Formula; Space group; Method; Computed band gap [eV]
Ge1 Mo1 O2; Cmce; vdW-DF-cx; 0.00
I3 Te1 Zn2; P21/c; DD-r2SCANH with spin-orbit coupling; 3.20
As1 In1 S4; I-4; HSE; 3.04
Bi1 Ge1 Te3; R-3; G0W0 with spin-orbit coupling; 0.44